Calculated properties

- demicheleite-(Cl) (BiSCl) (Pnma), neutral S vacancy, 24-atom cell, from the pure elements: PBE+D3(BJ) formation energy 1.74 eV
- GaP (R3̄m), neutral gallium vacancy, 28-atom supercell, Ga-rich conditions: MACE-MPA-0 (machine-learned potential) formation energy 2.25 eV
- Si₃Ge₅ (P4̄2m), neutral germanium vacancy (next to 4 Ge), (001) biaxial strain ε = -1%, 32-atom cell, Si-rich limit: PBEsol (remark: doubtful: it includes the strain energy of another functional's geometry) formation energy 2.83 eV
- ThB₆ (Pm3̄m), neutral boron vacancy, 28-atom supercell, B-rich conditions: AM05 (remark: doubtful: it includes the strain energy of another functional's geometry) formation energy 2.02 eV
- RbLiCu2Te2 (P-3m1), neutral Te-on-Cu antisite, 24-atom cell, from the pure elements: PBE+D3(BJ) (remark: doubtful: it includes the strain energy of another functional's geometry) formation energy 1.14 eV
- Ge₃Si₃N₈ (C2), neutral germanium vacancy (site 1 of 2), vs. pure elements, 28 atoms/cell: PET-OMat-S (machine-learned potential) formation energy 7.78 eV
- LaBi2O4Cl (P4/mmm), neutral O interstitial, 32-atom cell, from the pure elements: SevenNet-l3i5 (machine-learned potential) formation energy 1.22 eV
- Zr4CN3 (C2/m), neutral C-on-N antisite (site 2 of 2), 32-atom cell, from the pure elements: PET-OMat-S (machine-learned potential) formation energy 2.17 eV